First-principles data

With rev-vdW-DF2, we obtain for BH2 on I/Mo(321) at an I precoverage of 6.3 atoms/nm² (supercell area of 1.11 nm²) a net Bader charge on the adsorbate of -0.74 e, a work function change on adsorption of -0.10 eV and a highest harmonic wavenumber of the adsorbate of 1904 cm-1.